DFT results

Ti3Bi (Cmcm)
functional: r2SCAN
N(EF) with SOC: 0.69 per eV per atom

ThRhP (P6_3/mmc, #194)
functional: r2SCAN
N(EF) with SOC: 0.39 per eV per atom

La2Ni4AuSb3 (P-4m2, #115)
functional: r2SCAN
N(EF) with SOC: 0.46 per eV per atom

La2IrCu3Ga4 (P-4m2, #115)
functional: r2SCAN
N(EF) with SOC: 0.57 per eV per atom

YFeSn3 (Cmmm)
functional: r2SCAN
N(EF) with SOC: 0.45 per eV per atom

Cr2TiTe6 (C2/m, #12)
functional: r2SCAN+rVV10
N(EF) with SOC: 0.34 per eV per atom

Co2WGa (P4/mmm, #123)
functional: r2SCAN
N(EF) with SOC: 0.32 per eV per atom

ThAl2 (Fd-3m, #227)
functional: r2SCAN
N(EF) with SOC: 0.81 per eV per atom